{"compound": "cubic Laves phase Ni2Ca", "method": "PBE", "volume [Å^3/atom]": 15.6}
{"compound": "Ta-W-Cu compound Ta2WCu", "space_group": "P4/mmm, #123", "method": "PBEsol", "volume [Å^3/atom]": 15.7}